Simulation summary

diamond cubic Si (space group Fd-3m), Al on Si's site next to a vacancy of Si, charge -2, spin 1/2, about C2h symmetry, nucleus: Si with 4 Si at 2.35 to 2.36 Å, 3.98 Å from the atom with the most spin, mean of 4 alike by r2SCAN on HSE06 geometries (remark: the isotropic part lacks core polarization) → isotropic ²⁹Si hyperfine coupling a -8.59 MHz, axial ²⁹Si hyperfine coupling b (A∥ = a + 2b) -2.38 MHz
beta-trisilicon tetranitride, silicon–vacancy complex (Si_N–V_N), charge +1, spin 1/2, on the N site with 3 Si at a mean 1.73 Å and the N site with 3 Si at a mean 1.74 Å, about C1 symmetry, nucleus: Si with 3 N at 1.73 to 1.74 Å, 3.02 Å from the atom with the most spin by HSE06 hybrid DFT (remark: the isotropic part lacks core polarization) → isotropic ²⁹Si hyperfine coupling a -302 MHz, axial ²⁹Si hyperfine coupling b (A∥ = a + 2b) -24.3 MHz
α-quartz silicon(IV) oxide, boron–gallium complex (B_Si–Ga_Si), charge -1, spin 1/2, about C1 symmetry, nucleus: Si with 4 O at 1.59 to 1.63 Å, 3.77 Å from the atom with the most spin by HSE06 hybrid DFT (remark: the isotropic part lacks core polarization) → isotropic ²⁹Si hyperfine coupling a 0.49 MHz, axial ²⁹Si hyperfine coupling b (A∥ = a + 2b) -0.28 MHz
sinoite (disilicon dinitride oxide), phosphorus–hydrogen complex (P_Si–Hᵢ), charge -1, spin 1/2, about C1 symmetry, nucleus: Si with 1 O at 1.62 Å and 3 N at 1.73 to 1.74 Å, 3.11 Å from the atom with the most spin by PBEsol on HSE06 geometries (remark: this charge is never the stable one; the isotropic part lacks core polarization) → isotropic ²⁹Si hyperfine coupling a -20.6 MHz, axial ²⁹Si hyperfine coupling b (A∥ = a + 2b) -1.63 MHz
4H-carborundum, oxygen–oxygen complex (Oᵢ–Oᵢ), 4H polytype, charge +1, spin 1/2, about Cs symmetry, nucleus: Si with 1 O at 1.71 Å and 3 C at 1.84 to 1.86 Å, 2.53 Å from the atom with the most spin by PBEsol on HSE06 geometries (remark: this charge is never the stable one; the isotropic part lacks core polarization) → isotropic ²⁹Si hyperfine coupling a -35.1 MHz, axial ²⁹Si hyperfine coupling b (A∥ = a + 2b) -0.91 MHz
hexagonal gallium mononitride, silicon–vacancy complex (Si_Ga–V_Ga), charge -1, spin 1/2, about C1 symmetry, nucleus: Si with 4 N at 1.69 to 1.81 Å, part of the defect, 5.15 Å from the atom with the most spin by HSE06 hybrid DFT (remark: the isotropic part lacks core polarization) → isotropic ²⁹Si hyperfine coupling a -0.22 MHz, axial ²⁹Si hyperfine coupling b (A∥ = a + 2b) -0.12 MHz
zincblende SiGe, nitrogen at the silicon position, an ordered alloy, charge 0, spin 1/2, about Td symmetry, nucleus: Si with 4 Ge at 2.40 to 2.42 Å, 6.2 Å from the atom with the most spin, mean of 12 alike by PBEsol on HSE06 geometries (remark: the isotropic part lacks core polarization) → isotropic ²⁹Si hyperfine coupling a -13.0 MHz, axial ²⁹Si hyperfine coupling b (A∥ = a + 2b) -0.62 MHz